r2SCAN+rVV10 predicts that perovskite (SrTiO3)_8 containing 5 substitutional Zr at Ti positions (one quasi-random cell, stress-free) (remark: not checked against measurements) has a ΔEf w.r.t. 0.375 SrTiO3 + 0.625 SrZrO3 (both perovskite) of 73.6 meV per formula unit.